At the r2SCAN level, Mn3Ni2 (P4/mmm) (at 600 K) (remark: metallic, and in good metals electrons carry most of the heat; the lattice part leaves out scattering by electrons, so may be too high) shows a lattice thermal conductivity (a) of 7.4 W/(m K), a lattice thermal conductivity (b) of 7.4 W/(m K) and a lattice thermal conductivity (c) of 4.3 W/(m K).
At the r2SCAN level, ScInF6 (R-3, rhombohedral) (at 300 kelvin) shows a lattice thermal conductivity (a) of 2.8 W/(m K), a lattice thermal conductivity (b) of 2.8 W/(m K) and a lattice thermal conductivity (c) of 4.0 W/(m K).